Calculated properties

Calculations on the a-HfO2/Mg3Pt interface with DFT (r2SCAN) (remark: a learned potential made the glass; this method failed a lab check: effective work function on HfO₂) yield a metal gate effective work function of 3.31 eV. With DFT (r2SCAN), we obtain for the a-HfO2/AlY interface (remark: a learned potential made the glass; this method failed a lab check: effective work function on HfO₂) a metal gate effective work function of 3.37 eV. Calculations on the a-Al2O3/IrRh interface with DFT (r2SCAN) (remark: a learned potential made the glass; this method failed a lab check: effective work function on HfO₂) yield a metal gate effective work function of 4.90 eV. With DFT (r2SCAN), we obtain for the a-HfSiO4/IrLa interface (remark: a learned potential made the glass; this method failed a lab check: effective work function on HfO₂) a metal gate effective work function of 3.63 eV. Calculations on the a-Al2O3/GaPt interface with DFT (r2SCAN) (remark: a learned potential made the glass; this method failed a lab check: effective work function on HfO₂) yield a metal gate effective work function of 4.33 eV. With DFT (r2SCAN), we obtain for the a-Al2O3/tantalum interface (remark: a learned potential made the glass; this method failed a lab check: effective work function on HfO₂) a metal gate effective work function of 3.81 eV. Calculations on the a-HfO2/NiTl interface with DFT (r2SCAN) (remark: a learned potential made the glass; this method failed a lab check: effective work function on HfO₂) yield a metal gate effective work function of 3.96 eV. Calculations on IrPd on amorphous HfO2 with DFT (r2SCAN) (remark: a learned potential made the glass; this method failed a lab check: effective work function on HfO₂) yield a metal gate effective work function of 4.74 eV. Calculations on BaGa on amorphous HfSiO4 with DFT (r2SCAN) (remark: a learned potential made the glass; this method failed a lab check: effective work function on HfO₂) yield a metal gate effective work function of 3.67 eV. Calculations on the a-HfO2/IrSb interface with DFT (r2SCAN) (remark: a learned potential made the glass; this method failed a lab check: effective work function on HfO₂) yield a metal gate effective work function of 4.78 eV. With DFT (r2SCAN), we obtain for the a-HfO2/hafnium interface (remark: a learned potential made the glass; this method failed a lab check: effective work function on HfO₂) a metal gate effective work function of 3.45 eV. With DFT (r2SCAN), we obtain for the a-Al2O3/La3Pt interface (remark: a learned potential made the glass; this method failed a lab check: effective work function on HfO₂) a metal gate effective work function of 3.41 eV. Calculations on the a-SiO2/AlZr interface with DFT (r2SCAN) (remark: a learned potential made the glass) yield a metal gate effective work function of 3.79 eV, a vacuum work function of the electrode cleaved from the insulator of 3.85 eV and a work of separation with slabs frozen at the interface geometry of 1.10 J m⁻². With DFT (r2SCAN), we obtain for the a-SiO2/Ba3Sn interface (remark: a learned potential made the glass) a metal gate effective work function of 2.67 eV and a vacuum work function of the electrode cleaved from the insulator of 2.28 eV. Calculations on the a-HfSiO4/Pt3Cu interface with DFT (r2SCAN) (remark: a learned potential made the glass; this method failed a lab check: effective work function on HfO₂) yield a metal gate effective work function of 5.28 eV. With DFT (r2SCAN), we obtain for the a-ZrO2/Y3Au interface (remark: a learned potential made the glass; this method failed a lab check: effective work function on HfO₂) a metal gate effective work function of 3.60 eV. With DFT (r2SCAN), we obtain for the a-Al2O3/lead interface (remark: a learned potential made the glass; this method failed a lab check: effective work function on HfO₂) a metal gate effective work function of 4.16 eV. Calculations on the a-Al2O3/Pt3Al interface with DFT (r2SCAN) (remark: a learned potential made the glass; this method failed a lab check: effective work function on HfO₂) yield a metal gate effective work function of 5.00 eV. With DFT (r2SCAN), we obtain for the a-Al2O3/silver interface (remark: a learned potential made the glass; this method failed a lab check: effective work function on HfO₂) a metal gate effective work function of 4.10 eV. Calculations on the a-HfO2/AlRh interface with DFT (r2SCAN) (remark: a learned potential made the glass; this method failed a lab check: effective work function on HfO₂) yield a metal gate effective work function of 3.99 eV. With DFT (r2SCAN), we obtain for the a-HfSiO4/hafnium interface (remark: a learned potential made the glass; this method failed a lab check: effective work function on HfO₂) a metal gate effective work function of 3.84 eV. With DFT (r2SCAN), we obtain for the a-HfO2/nickel interface (remark: a learned potential made the glass; this method failed a lab check: effective work function on HfO₂) a metal gate effective work function of 4.21 eV. With DFT (r2SCAN), we obtain for Sr3Pt on amorphous HfSiO4 (remark: a learned potential made the glass; this method failed a lab check: effective work function on HfO₂) a metal gate effective work function of 3.64 eV. Calculations on the a-Al2O3/AuBi interface with DFT (r2SCAN) (remark: a learned potential made the glass; this method failed a lab check: effective work function on HfO₂) yield a metal gate effective work function of 4.36 eV. With DFT (r2SCAN), we obtain for the a-ZrO2/Pt3Au interface (remark: a learned potential made the glass; this method failed a lab check: effective work function on HfO₂) a metal gate effective work function of 5.01 eV. With DFT (r2SCAN), we obtain for the a-ZrO2/CoPt interface (remark: a learned potential made the glass; this method failed a lab check: effective work function on HfO₂) a metal gate effective work function of 4.81 eV. With DFT (r2SCAN), we obtain for Zn3Ba on amorphous SiO2 (remark: a learned potential made the glass) a metal gate effective work function of 3.02 eV, a vacuum work function of the electrode cleaved from the insulator of 2.25 eV and a work of separation with slabs frozen at the interface geometry of 1.59 J m⁻². With DFT (r2SCAN), we obtain for the a-ZrO2/AlIr interface (remark: a learned potential made the glass; this method failed a lab check: effective work function on HfO₂) a metal gate effective work function of 4.09 eV. Calculations on Al3Tl on amorphous HfO2 with DFT (r2SCAN) (remark: a learned potential made the glass; this method failed a lab check: effective work function on HfO₂) yield a metal gate effective work function of 3.34 eV. Calculations on the a-Al2O3/Au3Ti interface with DFT (r2SCAN) (remark: a learned potential made the glass; this method failed a lab check: effective work function on HfO₂) yield a metal gate effective work function of 4.36 eV. Calculations on the a-Al2O3/NbSr interface with DFT (r2SCAN) (remark: a learned potential made the glass; this method failed a lab check: effective work function on HfO₂) yield a metal gate effective work function of 3.29 eV. Calculations on the a-ZrO2/BaPt interface with DFT (r2SCAN) (remark: a learned potential made the glass; this method failed a lab check: effective work function on HfO₂) yield a metal gate effective work function of 3.58 eV.